Simulation summary

PBE+D3(BJ) gives VSnSe4 (P2/m) (uniaxial strain ε = +1.2% along [001]) a total magnetic moment per atom of 0.13 μB per atom. r2SCAN meta-GGA predicts that L12 FeNi3 has a total magnetic moment per atom of 1.32 μB per atom. As measured, FeNi3 (Pm-3m) has a saturation moment per atom of 1.2 μB (Cu3Au type, 0 K, ordered state). DFT (PBE) gives Cr2SiP4 (Pnma) an a of 16.22 Å, a unit cell dimension b of 3.080 Å and a c-axis lattice parameter of 7.455 Å. SevenNet-l3i5 (machine-learned potential) predicts that Li4Mg2PbSn (R-3m) has a lowest ω_opt(Γ) (< 0 if imaginary) of 41.32 cm-1. DFT (PBEsol) predicts that WMo5N6 (P-3m1) has a theoretical E_gap of 0.00 eV. revTPSS gives Ti (Fm-3m) a density of states N(E) averaged over approximately EF ± 0.2 eV of 1.623 states/eV per atom, an avg. Fermi velocity vF of 3.506 10⁵ m/s, a VRH shear modulus G of 42.69 GPa, an E_VRH of 114.2 GPa, an elastic stiffness c11 of 146.0 GPa and an elastic stiffness c12 of 102.4 GPa. Experimentally, Ti (P63/mmc) has a shear modulus of 43.8 GPa (293 K, isotropic aggregate) and a Young's modulus of 105 GPa (293 K). DFT (PBEsol) predicts that La2PbSnO6 (R-3) has an elastic stiffness c13 of 43.24 GPa, an elastic stiffness c33 of 116.1 GPa, an elastic stiffness c44 of 33.98 GPa, a Poisson's ratio (Hill) of 0.308, a speed of sound (longitudinal, polycrystalline) of 4.502 km s⁻¹ and a S-wave velocity of the polycrystalline material of 2.372 km s⁻¹. MACE-MPA-0 (machine-learned potential) gives ordered Hg0.5Zn0.5S (P-6m2) a lowest ω_opt(Γ) (< 0 if imaginary) of -187.0 cm-1. PBE+SOC predicts that ordered Ga0.5Al0.5P (Pmc21) (shear strain of +3.38% between the [010] and [001] directions) has a reciprocal of the direction-averaged inverse hole effective mass of 0.348 m0. DFT (PBEsol) gives a nanosheet of ZrTe2I2 a heat of formation of -0.84 eV per atom. SevenNet-0 (machine-learned potential) gives ordered Sc0.5In0.5N (R-3m) a heat of formation of -0.85 eV per atom. EAM (force field) gives Fe8Co5Pd3 (Cmm2) (+3% biaxial strain in the (001) plane) (remark: doubtful: it relaxed to a cell whose proportions differ from the given one's by over 8%) a strain-induced change in total energy of 19.00 meV atom⁻¹ and a half-trace of the in-plane stress tensor (compression negative) of 7.806 GPa. rSCAN predicts that ScBiFe2O6 (R3) (remark: doubtful: it includes the strain energy of another functional's geometry) has a heat of formation of -2.12 eV per atom. DFT (PBEsol) predicts that MnFeGaAs (P21) has a shortest As–neighbor distance in the first coordination shell of 2.322 Å and a d_max from As to its first coordination shell of 2.996 Å. DFT-LDA predicts that BaZrS3 (P63/mmc) has a lowest ω_opt(Γ) (< 0 if imaginary) of -28.89 cm-1. MS2 predicts that ScFeGe (P-62m) has a total magnetic moment per atom of 0.75 μB per atom. DFT (PBE) gives ordered In0.5Ga0.5Se0.25Te0.75 (Fmm2) (+3% (100) biaxial strain) a reciprocal of the direction-averaged inverse hole effective mass of 0.400 m0, a strain-induced change in total energy of 5.174 meV atom⁻¹ and a half-trace of the in-plane stress tensor (compression negative) of 0.836 GPa. B3LYP predicts that ordered Hf0.5Ti0.5SiC2 (P3m1) (-3% (0001) biaxial strain) has a theoretical smallest direct gap of 2.239 eV. r2SCAN meta-GGA predicts that ordered ScIn0.5Al0.5O3 (R3) (remark: doubtful) has a reciprocal of the direction-averaged inverse hole effective mass of 1.809 m0. PBEsol+D3(BJ) predicts that ordered HfSe0.75S1.25 (Cm) (Cm site ordering, fraction of unlike pairs = 50%) has an atomic volume of 21.3 Å3/atom. DFT (PBE) predicts that YScO3 (Pnma) (remark: doubtful) has an effective mass of electrons of 2.10 m0. DFT (PBEsol) gives Fe6CoPd5 (P4/mmm) a ρ of 9.987 g/cc, an average nearest-neighbor distance of 2.599 Å, an a of 3.753 Å, a c-axis lattice parameter of 10.93 Å and an average distance from the Pd site to its 12 nearest neighbors of 2.636 Å. SevenNet-l3i5 (machine-learned potential) predicts that Y2LuScO6 (P3m1) (P3m1 order with 30% unlike pairs) has an atomic volume of 13.0 Å3/atom. PBE+D3(BJ) gives MoAsI (Pnma) (+1% (001) biaxial strain) an a of 6.384 Å, a unit cell dimension b of 3.448 Å, a c-axis lattice parameter of 12.26 Å, a ρ of 7.328 g/cc, an average nearest-neighbor distance of 2.623 Å and a shortest As–neighbor distance in the first coordination shell of 2.585 Å.